First-principles data

According to HSE06, an Y–C defect pair (YHf–CO) in polar orthorhombic hafnia [Pca21] (charge 0, spin 1/2, on the O site with 4 Hf at a mean 2.18 Å, about C1 symmetry, nucleus: Hf with 6 O at 2.03 to 2.23 Å and 1 C at 2.21 Å, 2.21 Å from the atom with the most spin) (remark: the electron may be partly the host's own; the isotropic part lacks core polarization) has an isotropic hyperfine coupling constant of ¹⁷⁷Hf of -10.7 MHz and an axial part (A∥ − A_iso)/2 of the ¹⁷⁷Hf hyperfine tensor of 0.58 MHz.
At the r2SCAN+rVV10 level, a 6-layer WS2 slab with layer sequence AbA, CaC, BcB, CaC, AbA, BcB, listed from the bottom (stacking order: bottom → top, anions: uppercase) (remark: not checked against measurements) shows a valence-band maximum (VBM) at Γ vs. vacuum above the slab of -5.403 eV, a fraction of the VBM probability density in layer 1 from the bottom of 2 %, a fraction of the VBM probability density in layer 2 from the bottom of 7 %, a fraction of the VBM probability density in layer 3 from the bottom of 15 %, a fraction of the VBM probability density in layer 4 from the bottom of 30 % and a fraction of the VBM probability density in layer 5 from the bottom of 35 %.
According to HSE06 on r2SCAN+rVV10 geometries, charge-compensated Sr-doped tetragonal Hf0.5Zr0.5O2 (P42/nmc) with Sr on 3.12% of cation sites and vacancies on 1.56% of O sites (epitaxial constraint: polar phase (111), biaxial strain 0%, orientation of lowest energy for this phase, 1 SQS, Zr16Hf15SrO63) (remark: the same calculation in r2SCAN+rVV10 missed its lab check) has an energy referenced to the polar Pca21 film of 38.8 meV per formula unit.
According to r2SCAN on r2SCAN+rVV10 geometries, intact adsorbed Al(NEt2)3 on α-cristobalite SiO2(101) with 4.9 single silanols per nm² (coverage 0.61 per nm²) (remark: at best metastable, as a reacted form is lower) has an adsorbate-induced VL shift vs. the surface before adsorption of -0.45 eV.